Computed values

According to r²SCAN, tetragonal AlBP2 (space group P-4m2) (in the unit cell of AlBAs2) (remark: without LO-TO splitting) has a maximum zone-center phonon frequency (no LO-TO splitting) of 624 cm⁻¹.